Calculated properties

r²SCAN ΔSCF run on indium zinc oxide (amorphous, 1 In per 3 Zn), O atom (neighbours Zn at 1.87 Å (which has 4 O), Zn at 1.92 Å (4 O), Zn at 1.96 Å (4 O); 3.88 Å from the defect) at an O vacancy holding one H (charge -1; as H on metal; the missing O was bonded to 1 In and 3 Zn; nearest metals In at 1.5 Å, Zn at 1.8 Å, Zn at 1.9 Å, Zn at 2.2 Å and In at 3.3 Å) (remark: not checked against measurements; a learned potential made the glass; it may ionize in a larger cell; metals trap two of the electrons, and in HSE06 such forms are almost never as stable as charge +1; without the cell's charged background, about 0.2 eV higher per unit of positive charge) finished: E_B(O 1s) − ⟨E_B(O 1s, defect-free film)⟩ = -0.75 eV
HSE06 ΔSCF on r²SCAN+rVV10 geometries run on hydroxylated α-Al2O3(0001), with 5.1 terminal OH and 5.1 bridging OH per nm², surface Al atom (bonded to 4 O, and to O of the adsorbate; 1.5 Å below the adsorbate-free surface's top heavy atom) beside intact adsorbed acetylacetone (enol), coverage 0.73 per nm² (remark: its calibration, in a metal, may not carry over; a bond of the surface opens) finished: binding energy E_b of the aluminum 2p3/2 level with respect to the vacuum level of the surface without adsorbates (calibrated to one measured line) = 80.27 eV
r²SCAN with HSE06 band edges run on monoclinic Ga₂O₃, Mg dopant on a Ga site, at the 4i position with 6 O nearest neighbours, average bond length 2.00 Å, under the growth conditions giving the lowest formation energy, Δμ(Mg) = -5.22 eV, Δμ(Ga) = -3.57 eV vs. the elemental references (remark: not checked against measurements) finished: energy of formation for net charge +1 with the electron chemical potential at the VBM = 1.76 eV
r²SCAN+rVV10 on rev-vdW-DF2 geometries run on clean TiN(100), ordered monolayer of the alcohol C4H10O (R-OH → RO* + ½ H2, R = butyl), areal density 3.2 nm⁻², 2-molecule supercell (remark: this kind of calculation missed its lab check; such changes were mostly too negative) finished: work function difference (coated minus uncoated) = 0.19 eV
DD-r²SCAN + one-dimensional multiphonon theory with HSE06 coupling run on diamond-cubic Ge, C–P complex (C_{Ge}–P_{Ge}), spin magnetic moments of 1 and 0 μB in charge states 0 and -1, respectively (remark: the pair isn't bound at some charges; from an extrapolated curve; such values missed their lab check badly, and real capture can be far faster) finished: σ_n(T = 300 K) for direct multiphonon capture of an electron at a defect of charge 0 = 9.1e-15 cm²
ωB97M-V//r²SCAN+rVV10 run on (110)-oriented MgF₂ surface, ligand transfer F* + Ga(CH3)3 → CH3* + GaF(CH3)2, which hands CH3 to a top Mg atom (originally bonded to 5 F), lateral cell area of 1.58 nm² (remark: not checked against measurements; the ligand ends on another atom) finished: energy change of reaction, separated reactants to products after desorption = 1.65 eV
PBEsol run on AlRu [Pm-3m], randomly placed Pd atoms on Ru sites, defect-to-lattice-site ratio 11.8:100, corresponding to 24% of the ruthenium positions finished: root-mean-square displacement of atoms from their ideal lattice positions = 0.06 Å, maximum principal strain of any cell against the equal-volume ideal crystal, uncertainty up to 2 percentage points = 0.2 %
r2SCAN run on one extra Ca atom in phosphosilicate glass whose P:Si atomic ratio is 1:8, q = 0, average of the lowest-energy sites of the cells (remark: the glass is a bond-switching model) finished: atoms-in-molecules (AIM) charge on Ca = 1.64 e, total magnetization = 0.0 Bohr magnetons
LAK on r²SCAN geometries run on indium zinc oxide (amorphous, 2 In per 1 Zn), O atom (bonded to 2 In and 2 Zn; 3.61 Å from the defect) at an O vacancy with one H 3.3 Å away (charge -1; as H on metal; the missing O was bonded to 3 In and 1 Zn; the metals nearest to the vacant site are In at 1.8 Å, In at 1.9 Å, In at 2.0 Å, In at 3.4 Å and In at 3.5 Å) (remark: such values missed their lab check; a learned potential made the glass; metals trap two of the electrons, and in HSE06 such forms are almost never as stable as charge +1) finished: NQCC C_Q for ¹⁷O = -4.34 MHz
r²SCAN+rVV10 run on initially bare Au(100), after adsorbing 23.8 H per nm², reaction H(g) → H(surface), 1.34 nm² cell (remark: this method missed its lab check; a rebuilt layer, which a real surface needn't reach) finished: average reaction energy from zero to this coverage = -2.09 eV
HSE06 on r²SCAN geometries run on amorphous InGaZnO₄ with a low mass density of 4.75 g cm⁻³, Zn atom (bonded to 3 O; 2.43 Å from the defect) at two interstitial H from a split H2 (charge 0; as one H on metal and a hydroxyl; the metals nearest to either H are In at 1.7 Å, Zn at 2.4 Å, Zn at 2.4 Å, In at 2.8 Å and Zn at 3.4 Å) (remark: such values missed their lab check; a learned potential made the glass; the structure isn't a minimum in HSE06) finished: ⁶⁷Zn quadrupolar coupling constant C_Q = -53.1 MHz
rev-vdW-DF2 run on surface reaction HCHO_ads → CH₂_ads + O_ads on Mo(110) with 6.2 × 10¹⁴ cm⁻² of preadsorbed I, simulation cell of 1.12 nm² in the surface plane (remark: this method missed its lab check on clean surfaces' barriers) finished: reaction barrier measured from the adsorbed reactant = 0.38 eV, activation energy of the reverse reaction from the separately adsorbed products = 2.12 eV, coverage-induced shift of the transition-state energy from its clean-surface value, both relative to the gas phase = 0.94 eV
HSE06 on r²SCAN geometries run on amorphous indium gallium zinc oxide with an atomic ratio of In:Ga:Zn = 2:1:2, O atom (bonded to 2 In, 1 Ga and 1 Zn at 1.85 to 2.30 Å), non-defective cell, melt-quench realization 5 (remark: such values missed their lab check; a learned potential made the glass) finished: NQCC C_Q for ¹⁷O = -3.63 MHz
r2SCAN run on BeCu [Pm-3m], cleavage on the (111) plane, cleaved between atomic layers 0.77 Å apart, one surface Cu-terminated and the other Be-terminated finished: cleavage stress σ at an opening of 1.4 Å (unrelaxed) = 19.1 GPa, cleavage stress σ at an opening of 1.9 Å (unrelaxed) = 11.7 GPa, cleavage stress σ at an opening of 2.6 Å (unrelaxed) = 5.21 GPa, cleavage stress σ at an opening of 3.6 Å (unrelaxed) = 1.48 GPa
PBEsol run on NiAl [Pm-3m], randomly placed Pd atoms on Ni sites, 6.1 per 100 lattice sites, or 12% of the Ni sites finished: typical spacing from one palladium atom to the closest other palladium atom = 3.67 Å, typical separation of Pd from its nearest Ni neighbour = 2.87 Å, typical separation of Pd from its nearest Al neighbour = 2.53 Å, typical spacing from one nickel atom to the closest other nickel atom = 2.85 Å, typical separation of Ni from its nearest Al neighbour = 2.46 Å, typical spacing from one aluminum atom to the closest other aluminum atom = 2.82 Å
rev-vdW-DF2 run on dissociation of adsorbed SiH₄ into adsorbed SiH₃ and H on CH₂CHCH₂-precovered Ni/Si-terminated NiSi(111) (1.7 CH₂CHCH₂/nm²), simulation cell of 1.16 nm² in the surface plane (remark: not checked against measurements; it may split as it lands) finished: energy of reaction with all species adsorbed separately = -1.17 eV
rev-vdW-DF2 run on bare Co(0001), ordered monolayer of the phosphonic acid C10H6F17O3P (R-PO(OH)2 → RPO3H* + ½ H2, R = 1H,1H,2H,2H-perfluorodecyl), 2.72 molecules per nm², 1 per cell finished: no. of gauche bonds in tails = 0 per cell, avg. no. of bonds to substrate = 3 per molecule, average length of the bonds between the molecule's oxygen and surface cobalt = 2.12 Å
r2SCAN run on indium zinc oxide (amorphous, 1 In per 1 Zn), O atom (bonded to 3 In and 1 Zn; 3.47 Å from the defect) at an O vacancy (charge +2; the missing O was bonded to 3 In and 1 Zn; nearest metals In at 2.0 Å, Zn at 2.2 Å, In at 2.4 Å, In at 2.5 Å and In at 3.5 Å) (remark: not checked against measurements; a learned potential made the glass; without the cell's charged background, about 0.2 eV higher per unit of positive charge; with the core hole its sign may differ) finished: initial-state O 1s core-level binding energy shift relative to the O average in the defect-free film = 0.69 eV, O 1s BE shift (initial state only, same atom, defective minus pristine) = -0.13 eV
LC-ωPBE-D3(BJ)/SMD//B3LYP-D4 run on aqueous cleavage of the Ge-Si bond of GeH2-Si on an edge of a ten-atom cage cut from silicon and capped with H, as on a (100) face, with Si elsewhere (a cluster model of SiGe) by water, direct pathway with no adduct intermediate, in pure water, 3 extra water molecules treated explicitly (remark: this method missed its lab check; rough, as its top isn't a saddle; ωB97M-V's barriers for Ge and SiGe are far above those from measured etch rates) finished: effective activation Gibbs energy at 25 °C (maximum rise above the lowest preceding minimum, reactants included) = 193.9 kJ/mol, decadic logarithm of the Eyring–Polanyi rate per bond in s⁻¹ at 25 °C in neat water = -21.2
r²SCAN+rVV10 run on bare β-Mo2N(001), etch step *NH + HBr(g) → Br (on 3 Mo) + *NH-H (HBr splitting its H-Br bond; once the site has reacted with 1 HBr), 1.44 nm² cell (remark: r2SCAN+rVV10's magnetism here may be an artefact; the saddle covers only a later part of the step; the surface is metastable, as it has a lower form) finished: zero-point vibrational energy correction to the reaction barrier from the path's starting geometry = 0.00 eV, zero-point vibrational energy correction to the TS energy, with separated reactants as the zero of energy = 0.00 eV
r²SCAN+rVV10 on rescaled r²SCAN geometries run on NbB₂ [P6/mmm], H trapped at a vacancy of B, hydrogen with 1 B in its first coordination shell (remark: not checked against measurements; the real crystal is probably full of vacancies, unlike this ideal one) finished: E_b of interstitial H to the vacancy (no ZPE, E_b > 0 for attraction) = 1.55 eV, H–vacancy binding energy (relative to interstitial H, positive for attraction, with r2SCAN ZPE correction) = 1.57 eV
r²SCAN ΔSCF on HSE06 geometries run on amorphous HfO2 on amorphous InGaZn4O7, O atom (bonded to 3 Hf at 1.95 to 2.24 Å; 5.6 Å into the amorphous HfO2 from the interface) in a stack (remark: atoms' shifts narrowly missed their lab check; one small model of the interface) finished: O 1s chemical shift from the average binding energy in the bulk-like region of the amorphous HfO₂ = 0.35 eV
r²SCAN ΔSCF on r²SCAN+rVV10 geometries run on bare Ni(111), O atom (in CO; bonded to C) of the adsorbed product of the step CoCp(CO)2 → Co(C5H5)(CO)* + CO*, coverage 1.20 per nm² (remark: its lab check passed, but had no case like this; the product may have lower forms) finished: BE(O 1s) relative to the Fermi edge with single-line experimental calibration = 530.77 eV
ωB97M-V on a saddle from the learned potential OrbMol-v2 run on the gas-phase silylation RuCl4 + SiH2Cl2 → Ru(SiHCl2)Cl3 + HCl (remark: not checked against measurements; DFT didn't confirm this saddle; a ground state's spin is unsure) finished: electronic energy of the transition state with respect to the separated reactants, triplet pathway = 26.1 kJ/mol
rev-vdW-DF2 run on graphene-supported single Na adatom (remark: the same calculation in r2SCAN+rVV10 missed its lab check on barriers) finished: ΔE_hop, easy direction = 0.076 eV
transition-state theory on r²SCAN+rVV10 run on Si-rich hydrogenated amorphous silicon nitride (a-SiN:H, 13 at.% H, Si₅₂N₅₆H₁₆ supercell), reaction Si-Si + NH3 → Si-NH2 + H-Si of one molecule with one Si-Si bond, cleaving one typical 2.34 Å bond, attacked Si center with 3 N and 1 Si ligands, leaving Si with 2 N and 2 Si, angles to the bond at the leaving atom 98°, 118° and 121° (remark: not checked against measurements; the glass is a bond-switching model; other bonds change too; leaves out any barrier to the bond's final parting; no tunnelling or back reaction) finished: log10 of the reaction rate per bond in s⁻¹ at 400 °C, in equilibrium with the gas at 1 bar = -12.8, log10 of the reaction rate per bond in s⁻¹ at 900 °C, in equilibrium with the gas at 1 bar = -5.2
HSE06 on r²SCAN geometries run on gallium zinc oxide (amorphous, 1 Ga per 1 Zn), O atom (neighbours Ga at 1.90 Å (which has 4 O), Zn at 1.99 Å (3 O), Zn at 2.02 Å (4 O), Zn at 2.12 Å (4 O); 3.71 Å from the defect) at an O vacancy holding one H (charge 0; as H on metal; the missing O was bonded to 2 Ga and 1 Zn; nearest metals Ga at 1.7 Å, Ga at 1.9 Å, Zn at 2.3 Å, Zn at 3.0 Å and Zn at 3.3 Å) (remark: not checked against measurements; a learned potential made the glass; it may ionize in a larger cell; this form is never the stable one in HSE06) finished: one-third of the trace of the ¹⁷O hyperfine tensor = -38.1 MHz, smallest-magnitude principal component of the oxygen-17 hyperfine interaction = -34.1 MHz, ¹⁷O HFC tensor principal value of intermediate magnitude = -34.2 MHz, principal value of A(¹⁷O) with the largest magnitude = -46.0 MHz
harmonic transition-state theory on r²SCAN+rVV10//rev-vdW-DF2 run on Ir(acac)(CO)₂* = Ir(CO)₂* + acac* on Ir(111) (Zn precoverage 15.5 nm⁻²), 1.61 nm² cell, acac: acetylacetonate (remark: the same calculation in rev-vdW-DF2 missed its lab check on clean surfaces' barriers; DFT didn't follow the whole path; may be too fast, as any rise to the separated fragments isn't counted) finished: lg(k_fwd/s⁻¹) at 200 °C = 8.0, lg(k_fwd/s⁻¹) at 300 °C = 8.8, lg(k_fwd/s⁻¹) at 400 °C = 9.4, log10 of the reactive uptake coefficient per gas-surface collision at T = 300 °C = -0.1
HISS run on Si dangling bond with C, C, N back bonds plus an extra Cl, near the interface of nitrided SiO₂ and 4H-SiC(11-20), depth 0.7 Å in 4H-SiC, interface 1 (remark: one site in one model; shallow levels aren't counted; a lower structure may be missing; includes a wider rearrangement of the stack) finished: charge state stable throughout the bandgap of 4H-SiC = 0.00 e
r²SCAN + a Boltzmann size-effect model run on monoclinic CoGe, (011)-oriented single crystal, current in the (011) plane at 90° to [01-1], completely diffuse boundary scattering at the surfaces (remark: not checked against measurements; its bulk resistivity comes from a calculation that missed its lab check) finished: film resistivity ρ at t = 5 nm, T = 295 K = 105 micro-ohm cm, film resistivity ρ at t = 10 nm, T = 295 K = 77.2 micro-ohm cm, film resistivity ρ at t = 20 nm, T = 295 K = 62.6 micro-ohm cm
r²SCAN+rVV10+SOC run on Ni_W–H_ad complex in free-standing monolayer 2H-WSe₂ (remark: such values missed their lab check) finished: (-/2-) defect level above the top of the valence band = 1.94 eV, (-/2-) defect level below the bottom of the conduction band = -0.53 eV, vacuum-referenced (-1/-2) charge transition level = -3.15 eV
r²SCAN+rVV10 run on Si₀.₅Ge₀.₅(100) surface with OH on the dimer Si and H on the dimer Ge, in a zigzag pattern along each row, band of the Si-O stretch of OH bonded to Si (mixed with the bend of OH bonded to Si; motion of the slab's own bonds; the higher in wavenumber of 2 such; one mode per cell) at the reacting site before the step O-H* + Hf(NMe2)4 → O-Hf(NMe2)3* + HNMe2, lateral cell size 1.2 nm² (remark: not checked against measurements; one random arrangement of the alloy) finished: infrared band strength per cell for out-of-plane polarisation = 0.8 km/mol